Calculated properties

| Crystal | Space group | System | Functional | Calculated smallest direct gap [eV] |
|---|---|---|---|---|
| AgCuMgSnTe₄ | I4̄, tetragonal | uniaxial [001] strain of +2%, laterally clamped | evGW0@r2SCAN | 0.581 |